First-principles data

When a Ga atom (bonded to 4 O at 1.81 to 1.89 Å) in a-InGaZnO4 at a low density of 4.75 g/cm³ (defect-free, quenched sample 6) is calculated with LAK on r2SCAN geometries (remark: such values missed their lab check; a learned potential made the glass), the ⁷¹Ga quadrupolar coupling constant C_Q is -17.9 MHz.

We ran DFT (r2SCAN) on a Ga atom (with a share of the trapped electrons; neighbours O at 1.81, 1.93 and 1.95 Å; nearest metal Ga at 2.42 Å; 1.34 Å from the defect) at an O vacancy (charge 0; the missing O was bonded to 3 Ga; nearest metals Ga at 1.3 Å, Ga at 1.8 Å, Ga at 1.9 Å, Ga at 3.2 Å and Ga at 3.4 Å) in amorphous Ga2O3 (remark: such values missed their lab check; a learned potential made the glass; includes a lasting rearrangement of the glass) and found that its ⁷¹Ga quadrupolar coupling constant C_Q is -26.6 MHz and its asymmetry ηQ of the quadrupole coupling tensor is 0.34.